Calculated properties

[r2SCAN+rVV10] CuRbS in Pnma: electron effective mass along b = 0.27 m_0, electron m* (∥ c) = 1.0 m_0, electron effective mass along a = 1.6 m_0
[r2SCAN] CdP2 in P21/c: electron effective mass in a direction tilted 2 degrees from the c axis = 0.15 m_0, effective mass of electrons in the plane perpendicular to that direction = 0.48 m_0
[r2SCAN+rVV10] C4H6N6O6 in P-1: electron effective mass at 13° from the b axis = 1.6 m_0, effective mass of electrons at an angle of 16° to the normal of the (100) plane = 4.9 m_0, effective electron mass at 2° to the ab-plane normal = 10 m_0
[r2SCAN] Sm3DyO6 in R-3: electron effective mass in the ab plane = 0.50 m_0, electron m* (∥ c) = 0.43 m_0
[r2SCAN] Rb3LuSb2O6 in P-3m1: electron effective mass in the ab plane = 0.74 m_0, electron m* (∥ c) = 1.2 m_0
[r2SCAN] SrTaO2N in Pmn21: electron effective mass along a = 0.46 m_0, electron effective mass along b = 0.54 m_0, electron m* (∥ c) = 0.77 m_0
[r2SCAN+rVV10] MoW2Te6 in P3m1: electron effective mass in the ab plane = 0.58 m_0, electron m* (∥ c) = 1.5 m_0
[r2SCAN] NpGaAcO6 in P312: electron effective mass in the ab plane = 6.2 m_0, electron m* (∥ c) = 13 m_0
[r2SCAN] ordered NaGa0.5Al0.5S2 in I-4: electron effective mass in the ab plane = 0.33 m_0, electron m* (∥ c) = 0.35 m_0
[r2SCAN] Nb3Ca13Si8O36 in P1: electron effective mass along a = 49 m_0
[r2SCAN+rVV10] Nb2BaTl2O7 in C2/m: electron effective mass along a = 0.43 m_0, electron effective mass along b = 0.56 m_0
[r2SCAN+rVV10] Tl3PO3S in P63: electron effective mass in the ab plane = 0.68 m_0, electron m* (∥ c) = 0.52 m_0